Computed values

Formula & Space group & Case & Theory & Remark & Result \\
\hline
MgCd$_2$SeTe$_2$ & Cm, monoclinic & (010) surface, 11.2 Å film & DFT (r2SCAN) & - & electron affinity χ 3.73 eV \\
TiSiO$_4$ & P321, trigonal & Si-site Ag (Ag$_{Si}$), 1 in 6 & DFT (PBEsol) & - & substitution energy E$_{sub}$ 12.35 eV \\
FeTi$_2$S$_2$Se$_2$ & C2/m, monoclinic & - & MACE-MPA-0 (machine-learned potential) & without LO-TO splitting & top zone-centre optical mode 298 cm-1 \\
MgHg$_2$ZnS$_4$ & Pmm2, orthorhombic & S-site As (As$_{S}$) (next to 4 Hg), 25% As & DFT (r2SCAN) & doubtful & net spin magnetic moment per cell 0.429 μ_B; largest on-site spin moment 0.155 μ_B \\
MgNiO$_2$ & P4/mmm, tetragonal & - & DFT (LDA) & doubtful: it includes the strain energy of another functional's geometry & alloy formation enthalpy from the Fm$\bar{3}$m parent compounds MgO and NiO -34.94 meV per atom \\
ordered Sc$_{0.5}$In$_{0.5}$N & P4/mmm, tetragonal & (110) surface, 4.6 Å film & DFT (LDA) & doubtful: the gap is so narrow that the bands may be crossed or inverted & calculated min. direct gap 0.572 eV \\
ordered Hg$_{0.75}$Zn$_{0.25}$Te & P$\bar{4}$3m, cubic & Te-site I (I$_{Te}$), 1 in 16 & DFT (PBEsol) & doubtful & substitution energy E$_{sub}$ 0.21 eV \\
Sn$_3$PtSe$_8$ & P$\bar{3}$m1, trigonal & neutral vacant Se site (Va$_{Se}$) (site 3 of 4), 36-atom cell & rVV10 & doubtful & net spin magnetic moment per cell 0.308 μ_B; largest on-site spin moment 0.025 μ_B \\
ferroelectric LiTaO$_3$ & R3c, rhombohedral & Li-site Mn (Mn$_{Li}$), 1 in 8 & optB88-vdW & doubtful: the moment doesn't fit the electron count, so bands are partly filled on this k-mesh & net spin magnetic moment per cell 4.884 μ_B; largest on-site spin moment 4.455 μ_B \\
Mn$_2$FeSn & Ama2, orthorhombic & - & DFT (LDA) & doubtful: it includes the strain energy of another functional's geometry & ΔH$_f$ 0.21 eV atom⁻¹ \\
ZnCdGe$_2$P$_4$ & I$\bar{4}$, tetragonal & - & DFT (PBEsol) & - & ρ$_{calc}$ 4.426 g/cm^3; mean nearest-neighbour distance 2.363 angstrom; lattice parameter a 5.566 angstrom; length of lattice vector c 10.83 angstrom; mean nearest-neighbour (NN) distance of cadmium for a coordination number of 4 2.506 angstrom; mean nearest-neighbour (NN) distance of zinc for a coordination number of 4 2.370 angstrom \\
InSb & - & (110)-oriented film, about 9 Å thick & DFT (PBEsol) & - & ionization potential 4.62 eV \\
GeSb$_2$Te$_4$ & R3m, rhombohedral & neutral vacant Sb site (Va$_{Sb}$) (site 2 of 2), 28-atom cell, from the pure elements & r2SCAN+rVV10 & doubtful: it includes the strain energy of another functional's geometry & E$_{form}$ 0.84 eV \\
Ge7C & P3m1 & neutral C interstitial, 32-atom cell & DFT (r2SCAN) & - & largest displacement of a host atom 0.763 angstrom \\
TiSi2 & - & (001) film, about 9 Å thick, with Ta for the outermost Ti & DFT (PBE) & - & WF 4.17 eV \\
Mg$_2$PBr & R3m, rhombohedral & (11$\bar{2}$0) surface, 4.2 Å film & SCAN & - & electron affinity χ 3.33 eV \\
chalcopyrite CuGaSe$_2$ & I$\bar{4}$2d, tetragonal & neutral vacant Ga site (Va$_{Ga}$), 32-atom cell, from the pure elements & MACE-MPA-0 (machine-learned potential) & - & E$_{form}$ 2.20 eV \\
SnSSe & - & sheet, under +2.4% of biaxial strain in its plane & hybrid DFT (HSE06) & - & calculated largest energy gap near the Fermi level 1.840 eV; calculated gap between the highest occupied and lowest unoccupied levels 1.840 eV \\
NaAgO & F$\bar{4}$3m, cubic & (110) surface, 3.9 Å film & RPBE & - & ionization potential 4.40 eV \\
ZrTi$_2$SnTe$_8$ & P2/m, monoclinic & neutral antisite Ti on the Te sublattice (Ti$_{Te}$) (next to 2 Ti and 1 Zr), 24-atom cell & PBE+D3(BJ) & - & average outward movement of the atoms coordinating the defect site -0.093 angstrom; largest displacement of a host atom 0.743 angstrom \\
fluorite CaF$_2$ & - & (111) surface, 12.7 Å film & HSE06@PBE & - & electron affinity χ 1.19 eV \\
stannite CuZn$_2$GaS$_4$ & - & Ga-site Al (Al$_{Ga}$), 1 in 4 & DFT (PBEsol) & - & substitution energy E$_{sub}$ -0.90 eV \\
ZrTe2 & P-3m1 & neutral Li interstitial, 27-atom cell, Zr-rich & PET-MAD-S 1.6 (machine-learned potential) & doubtful: it includes the strain energy of another functional's geometry & E$_{form}$ -1.41 eV \\
FeNiZnSn & P4mm, tetragonal & - & DFT (PBE) & without LO-TO splitting & top zone-centre optical mode 208 cm-1 \\